{"compound": "diamond cubic Si", "space_group": "Fd-3m", "system": "complex formed by substitutional sulfur and substitutional tin, charge 0, atom: S with 3 Si at 2.43 to 2.45 Å and 1 Sn at 2.63 Å, part of the defect", "method": "HSE06 ΔSCF on r2SCAN geometries", "remark": "such values missed their lab check, which had only other elements; one k-point can split like atoms by about 0.3 eV; less sure, as charge may have moved towards the hole", "S 2p core-level shift with respect to S_Si in the 0 charge state [eV]": -0.15}
{"compound": "2H-WS2", "space_group": "P6_3/mmc", "system": "carbon atom occupying a sulfur lattice site, 2H polytype, at the measured lattice, charge 0, atom: S with 3 W at 2.39 to 2.41 Å, 4.0 Å from the defect", "method": "HSE06 ΔSCF on r2SCAN geometries", "remark": "such values missed their lab check, which had only other elements", "S 2p core-level shift (CLS) referenced to the ideal bulk crystal [eV]": -0.08}